DFT results

cubic lead osmium oxide (Pb2OsO6) (Fm-3m)
functional: r2SCAN meta-GGA
mass per unit volume: 9.38 g cm⁻³
ΔE vs. competing phases: 149 meV/atom
atomisation energy per atom: 4.41 eV/atom

monoclinic potassium yttrium indium selenide (KY2InSe4) (P2/m)
functional: r2SCAN+rVV10
mass per unit volume: 4.75 g cm⁻³
ΔE vs. competing phases: 15 meV/atom
atomisation energy per atom: 4.66 eV/atom